{"compound": "SnSi3S8", "space_group": "C2", "method": "HSE", "remark": "doubtful: it includes the strain energy of another functional's geometry", "energy of mixing from SnS2 and SiS2 in the I-42d structure [meV/atom]": -2.725}
{"compound": "Sn3SiS8", "space_group": "C2", "method": "revPBE", "energy of mixing from SnS2 and SiS2 in the I-42d structure [meV/atom]": -4.430}